First-principles data

Formula  Symmetry  Case  Method  Remark  Result  measured
tetragonal VNi2Al  P4/mmm  (110) surface plane, 7.5 Å film  r²SCAN  -  calculated band gap E_g 0.00 eV  bulk VNi2Al (Heusler, Fm-3m): band gap = 0 eV (a metal, no gap)
hexagonal Zn4S3Se  P63mc  Br atom occupying a Se lattice site (Br_{Se}), 1 in 6  HSE  -  calculated width of the largest electronic gap close to E_F 2.123 eV; calculated electronic gap between occupied and empty levels 0.000 eV  -
Nb2CoSi2  Immm  -  HSE  -  compression modulus 230 GPa  -
stibnite Sb2S3  Pnma  Hf substituting for Sb (3-fold site), 1 in 16  LDA  doubtful: it includes the strain energy of another functional's geometry  substitution energy E_sub -3.20 eV  -
tetragonal La4Ag3Cu  P4/mmm  (110) surface plane, 13.1 Å film  r²SCAN  doubtful  density of electronic states g(E) within roughly 0.2 eV on either side of the Fermi level 0.925 states/eV per atom  -
hexagonal AuCu6Sn5  P-6m2  neutral Cu-site vacancy (V_{Cu}) (site 2 of 3), 36-atom cell  r²SCAN  -  density of electronic states g(E) within roughly 0.4 eV on either side of the Fermi level 0.359 states/eV per atom  -
orthorhombic MnFeB2  Amm2  -  r²SCAN  -  cell length a 2.928 Å; cell length b 2.962 Å; c-axis length 7.657 Å; theoretical density 6.621 g/cm³; average nearest-neighbor distance 1.977 Å; shortest interatomic distance d_min 1.779 Å  -
CaCu4In8  C2/m  neutral In vacancy (site 4 of 4), 26-atom cell, from the pure elements  r²SCAN  -  energy of formation -0.11 eV  -
orthorhombic In3Ga2Al3As8  P222  neutral As-site vacancy (V_{As}) (next to 2 Al, 1 Ga and 1 In), 32-atom cell  TASK  doubtful  total magnetization of the cell 0.333 μ_B; largest atomic spin magnetic moment 0.052 μ_B  -
Ti2Ni2AlBi  I-42d  -  GGA-PBEsol  -  lowest Γ-point phonon frequency excluding acoustic modes (imaginary reported as negative) 87.79 cm-1  -
2H-tungsten diselenide  -  Rh atom occupying a W lattice site (Rh_{W}), 1 in 8  rVV10  -  substitution energy E_sub 2.00 eV  -
SiO2  Fd-3m  -  revPBE0  -  calculated band gap E_g 8.09 eV  SiO2 (phase not stated): band gap = 9.0 eV (indirect)